First-principles data

When substitutional N on the O site in AgRbO2 (space group Pmmm, orthorhombic) (1 of 16 replaced) is calculated with optB86b-vdW (remark: doubtful: it includes the strain energy of another functional's geometry), the energy of substitution is 3.69 eV.
We ran PBEsol on substitutional Ta on the Cd site in cadmium diarsenide (space group I4122, tetragonal) (1 of 8 replaced) and found that its energy of substitution is 2.27 eV.
When substitutional Sr on the Cs site (next to 1 Bi, 4 Cs, 3 Rb and 3 Sb) in Cs4Rb2SbBi (space group P-6m2, hexagonal) (1 of 16 replaced) is calculated with PBEsol, the energy of substitution is 0.15 eV.
We ran SevenNet-l3i5 (machine-learned potential) on substitutional Cd on the Ga site (site 4 of 5) in Ga5InP4As2 (space group Cm, monoclinic) (1 of 15 replaced) and found that its energy of substitution is 0.82 eV.